First-principles data

amorphous SiO2 surface with an OH density of 4.1 nm⁻², reaction O-H* + Ru(C6H6)(chd) → O-Ru(C6H6)(chd·H)* (Ru(C6H6)(chd) = (benzene)(1,3-cyclohexadiene)ruthenium), supercell area 1.45 nm², p_gas = 10 Pa by transition-state theory on ωB97M-V//r2SCAN+rVV10 (remark: r2SCAN+rVV10 missed its lab check on sticking probabilities; a lower path may exist; one patch of a glass that a learned potential made; the product can fall back, so it assumes a further step that takes 1 s; the slab has a lower form) → log10 of the net rate per site in s⁻¹ at 150 °C, for this reaction in the absence of competing ones 1.1, log10 of the net rate per site in s⁻¹ at 250 °C, for this reaction in the absence of competing ones -2.0, log10 of the net rate per site in s⁻¹ at 350 °C, for this reaction in the absence of competing ones -4.2, log10 of the net rate per site in s⁻¹ at 450 °C, for this reaction in the absence of competing ones -5.7
NH2/NH-terminated amorphous Si3N4 (4.3 NH2/nm², 4.3 NH/nm²), reaction N-H* + HfCl4 → N-HfCl3* + HCl at a full inhibitor layer of CF3COOH (bound by CF3COOH + NH2* → C2O2F3* + NH3; 3.4 per nm²), supercell area 1.16 nm², p_gas = 10 Pa by transition-state theory on rev-vdW-DF2//r2SCAN+rVV10 (remark: not checked against measurements; from a constrained structure, not a true saddle; its edge-sharing tetrahedra may be unusually reactive; one patch of a glass that a learned potential made; the slab has a lower form; with estimated vibrations) → log10 of the net rate per site in s⁻¹ at 150 °C, for this reaction in the absence of competing ones -9.0, log10 of the net rate per site in s⁻¹ at 250 °C, for this reaction in the absence of competing ones -7.7, log10 of the net rate per site in s⁻¹ at 350 °C, for this reaction in the absence of competing ones -6.7
Cu2O(100) with a bridging OH density of 5.6 nm⁻², as a model of the native oxide on Cu, reaction [C4H9O3P]H* + Ru(EtCp)2 → [C4H9O3P]Ru(EtCp)* + EtCpH (Ru(EtCp)2 = bis(ethylcyclopentadienyl)ruthenium) at a full inhibitor layer of butylphosphonic acid (bound by BuPO3H2 + OH* → PC4H10O3* + H2O; 5.6 per nm²), less one molecule per cell,, supercell area 1.43 nm², p_gas = 10 Pa by transition-state theory on rev-vdW-DF2//r2SCAN+rVV10 (remark: not checked against measurements; from a constrained structure, not a true saddle; the final products' energy is unknown; the reference layer relaxed to a lower form; with estimated vibrations) → log10 of the net rate per site in s⁻¹ at 150 °C, for this reaction in the absence of competing ones -55.7, log10 of the net rate per site in s⁻¹ at 250 °C, for this reaction in the absence of competing ones -45.1, log10 of the net rate per site in s⁻¹ at 350 °C, for this reaction in the absence of competing ones -37.9
clean Mo(110), reaction [C6H6N]* + MoOCl4 → Cl* + [C6H6N]MoOCl3* at a full inhibitor layer of aniline (bound by aniline → C6H6N* + ½ H2; 2.6 per nm²), supercell area 1.54 nm², p_gas = 10 Pa by transition-state theory on optB88-vdW//r2SCAN+rVV10 (remark: not checked against measurements; each molecule is taken to wait as the bound ion; the adsorbed precursor is ionized, so this holds only at about one per cell; the product can fall back, so it assumes a further step that takes 1 s; with estimated vibrations) → log10 of the net rate per site in s⁻¹ at 250 °C, for this reaction in the absence of competing ones -8.3, log10 of the net rate per site in s⁻¹ at 400 °C, for this reaction in the absence of competing ones -6.6, log10 of the net rate per site in s⁻¹ at 550 °C, for this reaction in the absence of competing ones -5.6
amorphous TiO2 surface with an OH density of 4.1 nm⁻², reaction [C6H5N]H* + Hf(NMe2)4 → [C6H5N]Hf(NMe2)3* + HNMe2 (Hf(NMe2)4 = tetrakis(dimethylamido)hafnium) at a full inhibitor layer of aniline (bound by aniline + OH* → C6H6N* + H2O; 2.7 per nm²), less one molecule per cell,, supercell area 1.46 nm², p_gas = 10 Pa by transition-state theory on HSE06-D3(BJ)//r2SCAN+rVV10 (remark: not checked against measurements; one patch of a glass that a learned potential made; with estimated vibrations) → log10 of the net rate per site in s⁻¹ at 150 °C, for this reaction in the absence of competing ones -6.1, log10 of the net rate per site in s⁻¹ at 250 °C, for this reaction in the absence of competing ones -2.4, log10 of the net rate per site in s⁻¹ at 350 °C, for this reaction in the absence of competing ones -0.9
bare Ru(0001), reaction Si(OH)(OtBu)3 → Si(OH)(OtBu)2* + OtBu* (Si(OH)(OtBu)3 = tris(tert-butoxy)(hydroxy)silane), 1.01 nm² cell, gas at 10 Pa by transition-state theory on rev-vdW-DF2//r2SCAN+rVV10 (remark: this method missed its lab check on sticking probabilities; crowded by its periodic images; the product can fall back, so it assumes a further step that takes 1 s) → log10 of the net rate per site in s⁻¹ at 150 °C, for this reaction in the absence of competing ones 4.2, log10 of the net rate per site in s⁻¹ at 250 °C, for this reaction in the absence of competing ones 3.8, log10 of the net rate per site in s⁻¹ at 350 °C, for this reaction in the absence of competing ones 0.9, log10 of the net rate per site in s⁻¹ at 450 °C, for this reaction in the absence of competing ones -1.4
clean Cu(111), reaction Ru(EtCp)2 → C14H17Ru* + H* (by C-H scission; Ru(EtCp)2 = bis(ethylcyclopentadienyl)ruthenium) at a full inhibitor layer of methanesulfonic acid (bound by MeSO3H → CH3SO3* + ½ H2; 5.4 per nm²), less one molecule per cell,, supercell area 1.48 nm², p_gas = 10 Pa by transition-state theory on optB88-vdW//r2SCAN+rVV10 (remark: not checked against measurements; assumes that the H is carried off; the inhibitors move aside, over an unknown barrier; the reference layer relaxed to a lower form; with estimated vibrations) → log10 of the net rate per site in s⁻¹ at 150 °C, for this reaction in the absence of competing ones -9.9, log10 of the net rate per site in s⁻¹ at 250 °C, for this reaction in the absence of competing ones -8.1, log10 of the net rate per site in s⁻¹ at 350 °C, for this reaction in the absence of competing ones -6.9
clean W(110), reaction HfCp(NMe2)3 → C11H22HfN3* + H* (by C-H scission; HfCp(NMe2)3 = (cyclopentadienyl)tris(dimethylamido)hafnium) at a full inhibitor layer of pyridine (bound by pyridine → C5H4N* + ½ H2; 4.7 per nm²), supercell area 1.48 nm², p_gas = 10 Pa by transition-state theory on r2SCAN+rVV10 (remark: not checked against measurements; a product has no bond to the surface, and might desorb; assumes that the H is carried off; with estimated vibrations) → log10 of the net rate per site in s⁻¹ at 150 °C, for this reaction in the absence of competing ones -32.1, log10 of the net rate per site in s⁻¹ at 250 °C, for this reaction in the absence of competing ones -27.3, log10 of the net rate per site in s⁻¹ at 350 °C, for this reaction in the absence of competing ones -24.1
amorphous Al2O3 surface with an OH density of 7.2 nm⁻², reaction O-[C3H9Si]* + HfCl4 → O-HfCl3* + [C3H9Si]Cl at a full inhibitor layer of (dimethylamino)trimethylsilane (bound by SiMe3(NMe2) + H* → SiC3H9* + C2H7N; 2.7 per nm²), supercell area 1.11 nm², p_gas = 10 Pa by transition-state theory on ωB97M-V//r2SCAN+rVV10 (remark: not checked against measurements; one patch of a glass that a learned potential made; the slab has a lower form; with estimated vibrations) → log10 of the net rate per site in s⁻¹ at 150 °C, for this reaction in the absence of competing ones -4.7, log10 of the net rate per site in s⁻¹ at 250 °C, for this reaction in the absence of competing ones -4.1, log10 of the net rate per site in s⁻¹ at 350 °C, for this reaction in the absence of competing ones -3.7
amorphous HfO2 surface with an OH density of 6.7 nm⁻², reaction OH* + BuSH → SBu* + H2O (BuSH = butanethiol), supercell area 1.19 nm², p_gas = 10 Pa by transition-state theory on ωB97M-V//r2SCAN+rVV10 (remark: r2SCAN+rVV10 missed its lab check on sticking probabilities; a lower path may exist; one patch of a glass that a learned potential made; the product can fall back, so it assumes a further step that takes 1 s; with estimated vibrations) → log10 of the net rate per site in s⁻¹ at 150 °C, for this reaction in the absence of competing ones -8.2, log10 of the net rate per site in s⁻¹ at 250 °C, for this reaction in the absence of competing ones -6.3, log10 of the net rate per site in s⁻¹ at 350 °C, for this reaction in the absence of competing ones -4.9, log10 of the net rate per site in s⁻¹ at 450 °C, for this reaction in the absence of competing ones -3.9
amorphous WO3 with 4.1 OH per nm² (a model of tungsten's native oxide), reaction O-H* + Ru(tmm)(CO)3 → O-Ru(CO)3(tmm·H)* (Ru(tmm)(CO)3 = tricarbonyl(trimethylenemethane)ruthenium) at a full inhibitor layer of acetic acid (bound by AcOH + OH* → C2H3O2* + H2O; 3.4 per nm²), 1.46 nm² cell, gas at 10 Pa by transition-state theory on r2SCAN+rVV10 (remark: not checked against measurements; an unconfirmed saddle; one patch of a glass that a learned potential made; the product can fall back, so it assumes a further step that takes 1 s; with estimated vibrations) → log10 of the net rate per site in s⁻¹ at 150 °C, for this reaction in the absence of competing ones -18.4, log10 of the net rate per site in s⁻¹ at 250 °C, for this reaction in the absence of competing ones -17.6, log10 of the net rate per site in s⁻¹ at 350 °C, for this reaction in the absence of competing ones -17.0
hydroxylated monoclinic ZrO2(-111), with 4.5 bridging OH per nm², reaction O-H* + Zr(NMe2)4 → O-Zr(NMe2)3* + HNMe2 (Zr(NMe2)4 = tetrakis(dimethylamido)zirconium) at a full inhibitor layer of acetic acid (bound by AcOH + OH* → C2H3O2* + H2O; 4.5 per nm²), less one molecule per cell,, 1.33 nm² cell, gas at 10 Pa by transition-state theory on ωB97M-V//r2SCAN+rVV10 (remark: not checked against measurements; an unconfirmed saddle; with estimated vibrations) → log10 of the net rate per site in s⁻¹ at 150 °C, for this reaction in the absence of competing ones 4.2, log10 of the net rate per site in s⁻¹ at 250 °C, for this reaction in the absence of competing ones 4.1, log10 of the net rate per site in s⁻¹ at 350 °C, for this reaction in the absence of competing ones 3.7
clean TiN(100), reaction Ru(tmm)(CO)3 → Ru(tmm)(CO)2* + CO* (Ru(tmm)(CO)3 = tricarbonyl(trimethylenemethane)ruthenium) at a full inhibitor layer of hexanethiol (bound by HexSH → C6H13S* + ½ H2; 5.6 per nm²), less one molecule per cell,, supercell area 1.78 nm², p_gas = 10 Pa by transition-state theory on r2SCAN+rVV10 (remark: not checked against measurements; a higher saddle may lie on the way; from a constrained structure, not a true saddle; its electronic state is in doubt; the product can fall back, so it assumes a further step that takes 1 s; with estimated vibrations) → log10 of the net rate per site in s⁻¹ at 150 °C, for this reaction in the absence of competing ones -32.6, log10 of the net rate per site in s⁻¹ at 250 °C, for this reaction in the absence of competing ones -28.9, log10 of the net rate per site in s⁻¹ at 350 °C, for this reaction in the absence of competing ones -26.5
bare C54 TiSi2(001) surface, reaction Hf(NMe2)4 → Hf(NMe2)3* + NMe2* (Hf(NMe2)4 = tetrakis(dimethylamido)hafnium) at a full inhibitor layer of trimethoxy(propyl)silane (bound by Si(nPr)(OMe)3 → SiC5H13O2* + CH3O*; 1.3 per nm²), supercell area 1.57 nm², p_gas = 10 Pa by transition-state theory on rev-vdW-DF2//r2SCAN+rVV10 (remark: not checked against measurements; from a constrained structure, not a true saddle; the slab has a lower form; with estimated vibrations) → log10 of the net rate per site in s⁻¹ at 150 °C, for this reaction in the absence of competing ones -23.5, log10 of the net rate per site in s⁻¹ at 250 °C, for this reaction in the absence of competing ones -20.4, log10 of the net rate per site in s⁻¹ at 350 °C, for this reaction in the absence of competing ones -18.4
amorphous Ta2O5 surface with an OH density of 4.7 nm⁻², reaction O-H* + Ru(PhEt)(Et-chd) → O-Ru(PhEt)(Et-chd·H)* (Ru(PhEt)(Et-chd) = (1-ethyl-1,4-cyclohexadiene)(ethylbenzene)ruthenium), supercell area 1.27 nm², p_gas = 10 Pa by transition-state theory on rev-vdW-DF2//r2SCAN+rVV10 (remark: this method missed its lab check on sticking probabilities; a lower path may exist; a structure isn't fully relaxed; one patch of a glass that a learned potential made; the path runs on past a lower product; the product can fall back, so it assumes a further step that takes 1 s; the slab has a lower form; with estimated vibrations) → log10 of the net rate per site in s⁻¹ at 150 °C, for this reaction in the absence of competing ones -9.1, log10 of the net rate per site in s⁻¹ at 250 °C, for this reaction in the absence of competing ones -10.4, log10 of the net rate per site in s⁻¹ at 350 °C, for this reaction in the absence of competing ones -11.2, log10 of the net rate per site in s⁻¹ at 450 °C, for this reaction in the absence of competing ones -11.9